Computed values

The (11-20) surface of Ti4SiC2As (space group P-6m2) (6.2 Å film) was studied in vdW-DF3-opt1 (remark: doubtful: it includes the strain energy of another functional's geometry), where its surface energy equals 2.45 J/m². CuSn₂(100) (space group Pnma) (d_slab = 5.3 Å) was studied in PBEsol, where its surface energy equals 0.58 J/m². Ti₂VSi₃(010) (space group Amm2) (d_slab = 5.6 Å) was studied in PBEsol, where its surface energy equals 2.27 J/m². Within r2SCAN, the (110) surface of HfTi3C2N2 (space group P4mm) (4.4 Å film) is found to have a surface energy of 1.65 J/m².